[MACE-MPA-0+D3(BJ) (machine-learned potential)] WMoS2Se2 (Cm), sheet, 2 layers: cleavage energy = 0.51 J/m²
[PBE+D3(BJ)] ZrV₂O₆H₂ (P3̄m1, #164), sheet, 1-layer: cleavage energy = 0.25 J/m²
[PBE+D3(BJ)] VSe₂ (vanadium(IV) selenide) (P3̄m1, #164), sheet, 4-layer-thick film (remark: not the ground state): cleavage energy = 0.62 J/m²
[PBE+D3(BJ)] PtS₂ (platinum disulphide) (P3̄m1, #164), sheet, 1-layer: cleavage energy = 0.58 J/m²
[PET-OMat-S+D3(BJ) (machine-learned potential)] ordered BiSbSe₁.₅S₀.₅Te (Pm, #6), sheet, 1-layer: cleavage energy = 0.36 J/m²
[r2SCAN+D3(BJ)] bulk Janus 3R-MoSSe, sheet, 4-layer-thick film: cleavage energy = 0.55 J/m²
[PET-MAD-S 1.6+D3(BJ) (machine-learned potential)] ε-indium(II) selenide (P6̄m2, #187), sheet, 1-layer: cleavage energy = 0.30 J/m²
[LDA] TiOBr (titanium(III) oxybromide) (Pmmn, #59), sheet, 2-layer-thick film: cleavage energy = 0.33 J/m²
[PET-OMat-S+D3(BJ) (machine-learned potential)] ordered WSe₁.₅Te₀.₅ (Pmc2₁, #26), sheet, 1-layer: cleavage energy = 0.56 J/m²
[MACE-MPA-0+D3(BJ) (machine-learned potential)] α-platinic oxide (P6₃mc, #186), sheet, 3-layer-thick film: cleavage energy = 0.77 J/m²
[LDA] ZrSeTe (P3m1, #156), sheet, 2-layer-thick film: cleavage energy = 0.26 J/m²
[LDA] GeCrTe₃ (R3̄, #148), sheet, 2-layer-thick film: cleavage energy = 0.21 J/m²
[MACE-MPA-0+D3(BJ) (machine-learned potential)] BiSb₃Se₂Te₄ (Cm, #8), sheet, 2-layer-thick film: cleavage energy = 0.44 J/m²
[LDA] ZrSSe (P-3m1), sheet, 4 layers: cleavage energy = 0.20 J/m²
[PBE+D3(BJ)] 2H-cadmium diiodide, sheet, 4-layer-thick film: cleavage energy = 0.23 J/m²
[PET-OMat-S+D3(BJ) (machine-learned potential)] SnGeBi4Te8 (Cm), sheet, 2 layers: cleavage energy = 0.50 J/m²
[MACE-MPA-0+D3(BJ) (machine-learned potential)] InSb₂Se₄Br (C2/m, #12), sheet, 2-layer-thick film: cleavage energy = 0.47 J/m²
[PET-OMAD-S+D3(BJ) (machine-learned potential)] ScSbSe₂Te (R3m, #160), sheet, 3-layer-thick film: cleavage energy = 1.01 J/m²
[r2SCAN+D3(BJ)] 2H-SnS2 (P-3m1), sheet, 2 layers (remark: doubtful: it includes the strain energy of another functional's geometry): cleavage energy = 0.29 J/m²
[r2SCAN+D3(BJ)] ordered AlTe₀.₂₅Se₀.₃₇₅S₀.₃₇₅ (Cm, #8), sheet, 2-layer-thick film: cleavage energy = 0.24 J/m²
[PBE+D3(BJ)] HfSn₃S₄Se₄ (Pm, #6), sheet, 1-layer: cleavage energy = 0.35 J/m²
[MACE-MPA-0+D3(BJ) (machine-learned potential)] GaSbSe₂Te (R3m, #160), sheet, 3-layer-thick film: cleavage energy = 0.46 J/m²
[LDA] orthorhombic tin(II) selenide (Pnma, #62), sheet, 4-layer-thick film: cleavage energy = 0.39 J/m²
[PBE+D3(BJ)] LiBiCl2Br2 (Cmmm), sheet, 3 layers: cleavage energy = 0.25 J/m²